Formula & Case & Theory & Remark & Electron affinity χ [eV] \\
\hline
WS2 & sheet, +4% biaxial strain in its plane & DFT-PBEsol & - & 4.50 \\
MoS$_3$ & 2D sheet, biaxial in-plane strain ε = +1% & DFT-PBEsol & - & 5.56 \\
PbCl2 & sheet, +3% biaxial strain in its plane & DFT-PBE & - & 4.46 \\
MoS2 & sheet, +3% uniaxial strain along a shortest lattice vector & PW91 & - & 4.58 \\
MnBr2 & sheet, +1.5% biaxial strain in its plane & DFT-PBEsol & - & 4.45 \\
SnCdSSe & 2D sheet, biaxial in-plane strain ε = +1.6% & SCAN & doubtful & 3.52 \\
BiGaTe$_3$ & 2D sheet, in the BiSbTe$_3$ lattice & DFT-PBEsol & doubtful & 4.39 \\
AsSbSTe$_2$ & 2D sheet & DFT-PBEsol & doubtful & 4.91 \\
InSbTe$_3$ & 2D sheet & PBEsol+D3+SOC & doubtful & 4.54 \\
WSTe & sheet & DFT-HSE06 & doubtful & 2.91 \\
WMoSeTe$_3$ & 2D sheet & DFT-HSE06 & doubtful & 3.52 \\
WTe$_2$ & 2D sheet & DFT-r2SCAN & - & 3.75 \\
La$_2$GeBr$_2$ & 2D sheet, biaxial in-plane strain ε = +0.8% & TPSS & - & 4.25 \\
ordered Mo$_{0.75}$W$_{0.25}$Se$_2$ & 2D sheet & revPBE & - & 4.94 \\
Mg$_2$GeBr$_6$ & 2D sheet, in the Mg$_2$SnBr$_6$ lattice & HSE06@PBE & - & 3.13 \\
WSeTe & sheet, +2% biaxial strain in its plane & PBE0@PBE & doubtful & 3.43 \\
GeCrTe$_3$ & 2D sheet, biaxial in-plane strain ε = +3.2% & rSCAN & - & 4.63 \\
ZrSSe & 2D sheet & revPBE & - & 5.18 \\
GeWTe$_3$ & 2D sheet, in the GeCrTe$_3$ lattice & DFT-PBE & - & 4.30 \\
WSSe & 2D sheet, +2% uniaxial strain along the shortest lattice vector & WC & - & 3.90 \\
Bi$_2$Te$_3$ & 2D sheet, biaxial in-plane strain ε = +0.5% & PBE0@PBE & - & 4.01 \\
AgNbCl$_6$ & 2D sheet & DFT-PBE & - & 5.27 \\
TiBr$_2$ & 2D sheet, +1.2% uniaxial strain along the shortest lattice vector & DFT-HSE06 & - & 4.16 \\
ordered SnS$_{1.5}$Se$_{0.5}$ & 2D sheet, +6% uniaxial strain along the shortest lattice vector & DFT-PBEsol & - & 5.61 \\
In$_5$GaSe$_6$ & 2D sheet, biaxial in-plane strain ε = +2.4% & DFT (LDA) & doubtful & 4.76 \\
Zn3CoBr8 & sheet & DFT-r2SCAN & - & 5.27 \\
CdZnCl4 & sheet & DFT (LDA) & - & 3.92 \\
MgP$_2$SnS$_6$ & 2D sheet & DFT-PBEsol & - & 3.97 \\
InS & 2D sheet & HSE06@PBE & - & 4.14 \\
PbSe & 2D sheet, biaxial in-plane strain ε = +2.4% & optB88-vdW & - & 3.44 \\
GeGaSbTe4 & sheet, +1.2% biaxial strain in its plane & rSCAN & doubtful & 5.18 \\
ZnIn$_2$S$_4$ & 2D sheet, biaxial in-plane strain ε = -1.2% & HSE06+D3(BJ) & doubtful & 3.96 \\